Mg1 Na2 Pb1 (P6_3/mmc, #194), valence-band holes / HSE06 + SOC / peak thermoelectric power factor per relaxation time at 300 K: 1.8 ×10¹⁰ W/(m K² s) / peak thermoelectric power factor per relaxation time at 600 K: 6.4 ×10¹⁰ W/(m K² s) / peak thermoelectric power factor per relaxation time at 900 K: 13 ×10¹⁰ W/(m K² s)